Crystal, Symmetry, System, Method, Remark, Result
Ga-Zn-O in the amorphous phase (Ga:Zn at. ratio 2:1), -, "O atom (neighbours Ga at 1.86 Å (which has 4 O), Zn at 1.96 Å (2 O), Zn at 1.98 Å (5 O); 3.47 Å from the defect) at an O vacancy holding one H (charge -1; as H on metal; the missing O was bonded to 2 Ga and 1 Zn; nearest metals Ga at 1.4 Å, Zn at 1.8 Å, Ga at 2.2 Å, Ga at 3.1 Å and Ga at 3.2 Å)", HSE06 ΔSCF on r2SCAN geometries, "not checked against measurements; a learned potential made the glass; metals trap two of the electrons; without the cell's charged background, about 0.2 eV higher per unit of positive charge", core-level O 1s binding-energy shift (relative to its element's mean in the defect-free film) -0.57 eV
SiO2/Si0.5Ge0.5(001) interface with the Si0.5Ge0.5 strained to Si, -, "Si dangling bond (backed by two Si and one Ge, a centre of the Pb family) near the interface, 0.9 Å into the Si0.5Ge0.5 from interface 1, total charge 0, reaction: Si• + HF → Si-F + H", r2SCAN+rVV10, "one path at one site in one model; the released atom ends up bonded, not free; an end point may not be fully relaxed; more than one step, with one saddle converged; not checked against measurements", forward barrier 1.31 eV
(0001) face of beta-Si3N4 carrying 6.0 NH2 sites and 6.0 NH sites per nm², -, "band of the C-H stretch of CH2 bonded to two C (the lower in wavenumber of 2 such; one mode per cell) at the reacting site after the step Ru(chd)(CO)3 → Ru(chd)(CO)2* + CO (chd = 1,3-cyclohexadiene), A_cell = 1.5 nm²", rev-vdW-DF2, the product may have lower forms, mean length of the stretching bonds 1.110 Å
"SiCl4* → SiCl3* + Cl*, Co/Si-terminated CoSi(100), 1.3 iPr-amd nm⁻² precoverage", -, "1.56 nm² cell, iPr-amd: N,N'-diisopropylacetamidinate", r2SCAN+rVV10//rev-vdW-DF2, the same calculation in rev-vdW-DF2 missed its lab check on clean surfaces' barriers; DFT didn't follow the whole path; the slab's lower magnetic state isn't used, activation barrier from the adsorbed reactant 0.56 eV
ordered GeSe0.25S0.75, #2, "O interstitial (O(i)), alloy with an ordered atomic arrangement", r2SCAN+rVV10 with HSE06 band edges, a lower state may be missing, transition level above valence band (0/-2) 1.03 eV; transition level below conduction band (0/-2) 0.59 eV
reaction S(O)2(OH)(OOH) + Ge(OH)(GeH3)3 → H2SO4 + Ge(OH)(GeH3)2(OGeH3) in aqueous solution, -, "solutes in molecular (undissociated) form, 1 M in pure water, implicit solvation only", r2SCAN-D4/SMD//B3LYP-D4, checked against only a few measurements, Gibbs energy of reaction at 25 °C -371.7 kJ/mol
"capacitor at V = 0 (film: wurtzite AlN (0001), both electrodes: TiN (111) with Ti termination)", -, "8 cation planes thick, rock-salt TiN strained to fit the film, abrupt single-domain model, with 1 N added for each outermost cation at its top interface, polarized toward the top interface", PBEsol on r2SCAN+rVV10 geometries, not checked against measurements, out-of-plane electric field in the film (negative if it opposes the polarization) 4.9 MV/cm
TiN (titanium(III) nitride), #225, "vacancy-mediated migration of Ir, N sublattice, paired with V_N, rich limits at the elemental references or the onset of spontaneous vacancy formation, other compounds not considered", PBEsol on r2SCAN geometries, the same calculation in r2SCAN missed its lab check; diffusion in real samples may be far faster, activation energy of diffusion with equilibrium vacancies (Ti-rich) 3.07 eV; activation energy of diffusion with equilibrium vacancies (N-rich) 5.61 eV
Ga-Zn-O in the amorphous phase (Ga:Zn at. ratio 5:1), -, "Ga atom (neighbours O at 1.92, 1.94, 2.01 and 2.11 Å; H at 1.71 Å; nearest metal Ga at 2.85 Å; 1.71 Å from the defect) at interstitial H (charge -1; as H on metal; nearest metals Ga at 1.7 Å, Zn at 1.7 Å, Ga at 3.0 Å, Ga at 3.1 Å and Ga at 3.2 Å)", HSE06 ΔSCF on r2SCAN geometries, "not checked against measurements; a learned potential made the glass; usually not the lowest form at this charge; includes a lasting rearrangement of the glass; without the cell's charged background, about 0.2 eV higher per unit of positive charge", core-level Ga 2p binding-energy shift (relative to its element's mean in the defect-free film) 0.25 eV
PtAl2 (platinum dialuminide), #225, "C1 fluorite lattice, fully relaxed shear along [11-2] on the (111) plane", RPBE, past the first instability in r2SCAN, true shear stress (at 17.5% shear strain) 6.85 GPa; true shear stress (at 21% shear strain) 7.60 GPa; true shear stress (at 24.5% shear strain) 8.48 GPa; true shear stress (at 28% shear strain) 9.42 GPa; true shear stress (at 31.5% shear strain) 10.3 GPa; true shear stress (at 32.4% shear strain) 10.2 GPa
the reaction HF* → F* + H* on Si-terminated tetragonal MoSi2(112) precovered with 16.9 F per nm², -, 1.24 nm² cell, r2SCAN+rVV10//rev-vdW-DF2, "the same calculation in rev-vdW-DF2 missed its lab check on clean surfaces' barriers; the layer has a lower arrangement that the search missed; the barrier may be too high, as the path starts above the reactants' lowest state; the surface itself rearranges; the layer rearranges into a higher form than its reference, and a lower one may exist; may include a further rebuilding of the surface", "energy of the transition state relative to the gas-phase reactant 0.62 eV; energy of the transition state less that on the clean surface, both relative to the gas 0.58 eV"
interstitial O near the Al2O3/Al0.25Ga0.75N(0001) interface, -, "0.9 Å into the amorphous Al2O3 from interface 1, the Ga face, (0001), of Al0.25Ga0.75N against Al2O3, bonded to 3 Al at charge +1, bonded to 3 Al at charge -2, Fermi level at the VBM of Al0.25Ga0.75N, against O2 molecules", HISS, one site in one model; the defect moves or rebonds away from this site; not checked against measurements, formation energy (charge 0) 0.50 eV
(-111)-oriented monoclinic ZrO2 after surface hydroxylation (4.5 × 10¹⁴ OH/cm² in bridging sites), -, "N atom (in C7H12NZr; bonded to 2 C and Zr, and to Zr of the surface) of the adsorbed product of the step O-Zr(C5H5)(NMe2)2* → O-ZrH(C5H5)(NMe2)* + MeN=CH2 (earlier: ZrCp(NMe2)3 binds at O-H and loses NMe2 as HNMe2), surface coverage 0.75 nm⁻²", r2SCAN on r2SCAN+rVV10 geometries, the product may have lower forms, "Bader charge of N (ground state) -1.31 e; Bader charge of N (with the core hole, counting its charge) -1.22 e; adsorbate's gain of Bader electrons with the core hole (which overstates the charge transfer) 0.22"
an O vacancy with added F near the interface of amorphous La2O3 on amorphous SiO2, -, 0.3 Å into the amorphous SiO2 from interface 1, HSE06, one site in one model; not checked against measurements, binding energy (positive if bound) relative to a free F atom (charge +1 before and after) 6.98 eV; binding energy (positive if bound) relative to a free F atom (charge 0 before and after) 4.58 eV; binding energy (positive if bound) relative to a free F atom (Fermi level at the VBM of amorphous La2O3) 4.21 eV; binding energy (positive if bound) relative to a free F atom (Fermi level at mid-gap of amorphous La2O3) 6.57 eV
amorphous 1:1:2 indium-gallium-zinc oxide, -, "O atom (neighbours Zn at 1.96 Å (which has 4 O), Zn at 2.04 Å (4 O), In at 2.15 Å (6 O), In at 2.15 Å (5 O)), quenched sample no. 6, free of defects, convolved with a 1 eV broadening function, energies calibrated on the observed peak of ZnO", LAK with a full core hole on r2SCAN geometries, not checked against measurements; a learned potential made the glass, peak cross-section of the O K-edge absorption (1st of 3 peaks) 0.80 Mb; peak cross-section of the O K-edge absorption (2nd of 3 peaks) 0.92 Mb; peak cross-section of the O K-edge absorption (3rd of 3 peaks) 0.40 Mb
single O2 molecule in an interstitial position in amorphous 1:2 Ga-Zn oxide, -, "charge -1, as a superoxide ion, with O bonded to Zn at 2.07 Å, Zn at 2.28 Å, and O bonded to Zn at 2.00 Å", r²SCAN, a learned potential made the glass, "O-O bond length 1.330 Å; highest harmonic wavenumber of the defect's atoms, with the host held 1167 cm-1; mean Bader charge of that O -0.41 e"
clean Si(001)-2×1, -, "band of the twist of BH2 bonded to C and Si (one mode per cell) at the reacting site after the step BH3(g) → BH2* + H* (at the two atoms of one dimer (bare Si and bare C)), 2.4 nm² cell", rev-vdW-DF2, the product may have lower forms, harmonic wavenumber 420 cm-1
In-Zn-O in the amorphous phase (In:Zn at. ratio 2:1), -, "O atom (bonded to 2 In and 2 Zn at 1.92 to 2.50 Å), undefected host, quenched structure no. 5", r2SCAN with semicore states, such values missed their lab check; a learned potential made the glass, quadrupole coupling C_Q of ¹⁷O -2.37 MHz
cubic zinc monosulfide, -, "Cl replacing S (Cl(S)), atoms exchanged with reservoirs of the pure elements", rev-vdW-DF2 with HSE06 band edges, not checked against measurements, formation energy with Fermi level in mid gap 0.10 eV; most stable charge with Fermi level in mid gap 1 e
zircon-type ZrSiO4, -, "La replacing Zr (La(Zr)), charge 0, spin 1/2, about C1 symmetry, nucleus: O with 1 Si at 1.66 Å and 2 Zr at 2.21 to 2.30 Å, 2.27 Å from the atom with the most spin", r2SCAN on HSE06 geometries, "the defect's images may have set the spin's place; the sign means little, as η is near 1", quadrupole coupling eQVzz/h of ¹⁷O 3.79 MHz
gaseous SiH2(OMe), -, name: dihydrido(methoxo)silicon, binary-encounter-Bethe (BEB) theory on G0W0 levels//ωB97X-D3(BJ), not checked against measurements, total electron-impact ionization cross section at 10 eV 0.221 Å²; total electron-impact ionization cross section at 12 eV 0.503 Å²; total electron-impact ionization cross section at 15 eV 1.40 Å²; total electron-impact ionization cross section at 20 eV 3.32 Å²; total electron-impact ionization cross section at 30 eV 6.15 Å²; total electron-impact ionization cross section at 50 eV 8.38 Å²
amorphous InGaZnO4 with 6.9 OH per nm², -, "band of the symmetric Si-Cl stretch of Cl bonded to Si (mixed with the Si-Si stretch of Si bonded to three Cl and Si; the highest in wavenumber of 3 such; one mode per cell) at the reacting site before the step O-Si(SiCl3)Cl2* + H2O → O-Si(SiCl3)Cl(OH)* + HCl (earlier: Si2Cl6 binds at O-H and loses Cl as HCl; SiCl3 = trichlorosilyl), 1.2 nm² cell", r2SCAN+rVV10, "not checked against measurements; one small patch, and a learned potential made the glass", "infrared intensity (per cell, field normal to the surface) 4.1 km/mol"
amorphous 4:1:1 indium-gallium-zinc oxide, -, "O atom (bonded to 3 In and 1 Ga; 3.39 Å from the defect) at interstitial H (charge +1; as a hydroxyl; nearest metals Ga at 2.3 Å, Ga at 2.6 Å, In at 2.7 Å, Zn at 3.2 Å and In at 3.2 Å)", HSE06 on r2SCAN geometries, such values missed their lab check; a learned potential made the glass, quadrupole coupling C_Q of ¹⁷O -2.21 MHz
tetragonal rutile tin(IV) oxide, -, "Cl replacing O (Cl(O)), net charge +1 per defect, number density 1 x 10^20/cm^3, scattering by free charge carriers excluded", PBEsol (partly with r2SCAN force constants) + T-matrix and Boltzmann transport, the same calculation in r2SCAN missed its lab check on dopants that give free carriers; the defect's scattering is probably a little low, lattice thermal conductivity at 300 K (perpendicular to c) 27.0 W/(m K); lattice thermal conductivity at 300 K (along c) 39.6 W/(m K)
"otherwise H-covered Si(001)-2×1, with its top layer of Ge", -, "reaction Ga(C2H5)2* → GaH(C2H5)* + C2H4(g) (β-hydride elimination; the group's β H atom goes to the Ga atom that bore the alkyl) at the two atoms of one dimer (Ge-Ga(C2H5)2 and Ge-H), lateral cell size 2.36 nm²", transition-state theory on HSE06-D3(BJ)//r2SCAN+rVV10 with a ωB97M-V cluster correction, not checked against measurements, log10 of the rate constant of crossing the barrier in s⁻¹ (400 °C) 1.8; log10 of the rate constant of crossing the barrier in s⁻¹ (600 °C) 4.2; log10 of the rate constant of crossing the barrier in s⁻¹ (800 °C) 5.7; log10 of the rate constant of crossing the barrier in s⁻¹ (1000 °C) 6.8
amorphous Ga2O3, -, "O atom (bonded to 3 Ga at 1.84 to 1.96 Å) (the lower in coupling of 2 such), defect-free, quenched sample 6", LAK on r2SCAN geometries, such values missed their lab check; a learned potential made the glass, quadrupole coupling C_Q of ¹⁷O 5.53 MHz
HfO2/SiO2 on Si(110), -, O atom (bonded to 2 Si at 1.67 to 1.71 Å with an angle of 121°; 2.6 Å from the defect's centre; 0.9 Å into the amorphous SiO2 from the Si/SiO2 interface at the channel's upper face) at an O vacancy (charge 0; 2.2 Å into the amorphous SiO2 from the SiO2/HfO2 interface nearest the channel's upper face) in a stack, r2SCAN ΔSCF on HSE06 geometries, atoms' shifts narrowly missed their lab check; one small model of the interface, core-level O 1s binding-energy shift (relative to the same atom without the defect) -0.63 eV
CHCC(O)CHCHCC(ads) → CCCHCHCO(ads) + CHC(ads) on Rh(100), -, -, rev-vdW-DF2, this method missed its lab check, activation barrier from the adsorbed reactant 0.77 eV
MgZnO2 (Pmc21) with Ce on 3.12% of the Mg sites (6.6×10²⁰ cm⁻³), -, "ordered alloy, periodic array of neutral dopants, at the undoped r2SCAN lattice, no spin-orbit coupling", r²SCAN, not checked against measurements, Fermi level above the conduction band edge (undoped host with as many electrons in jellium) 0.754 eV
intermediate in the aqueous cleavage of the Ge-O bond of Ge(GeH3)2(OH)-OGeH3 (a cluster model of germanium's native oxide) by HCl, -, "3 further explicit waters, etchant at 1 mol/L, its parts already together, associative path; at this point: adduct", B3LYP-D4/C-PCM, -, Ge-O distance (bond to the leaving group) 2.060 Å; Ge-Cl distance (new bond) 2.586 Å; angle between the new bond and the bond to the leaving group 171 degrees
Pd(SO4)2(H2O)2²⁻ (aq), -, "square planar, singlet, ligand bound by 2 sulfuryl O; ligand, in any protonation state: sulfate", ωB97M-V/SMD//B3LYP-D4 with no outer waters, -, intrinsic atomic orbital charge on Pd 0.99 e; mean intrinsic atomic orbital charge per SO4 ligand -1.59 e; mean intrinsic atomic orbital charge per water ligand 0.09 e; intrinsic atomic orbital charge on the most positive H 0.436 e
the aqueous oxidation of the Si-Si bond of SiF3-SiH3 (a cluster model of silicon) by HO2⁻, -, "3 further explicit waters, etchant at 1 mol/L, multistep oxidation", ωB97M-V/SMD//B3LYP-D4, this method missed its lab check, "Gibbs energy of the first transition state relative to the separated reactants (Si-O forms and 2 H transfers, 25 °C) 30.1 kJ/mol; Gibbs energy of the first intermediate relative to the separated reactants (adduct, 25 °C) -65.2 kJ/mol; Gibbs energy of the second transition state relative to the separated reactants (Si-O forms and 3 H transfers, 25 °C) 1.0 kJ/mol; Gibbs energy of the second intermediate relative to the separated reactants (adduct, 25 °C) -36.7 kJ/mol; Gibbs energy of the third intermediate relative to the separated reactants (adduct, 25 °C) -57.1 kJ/mol"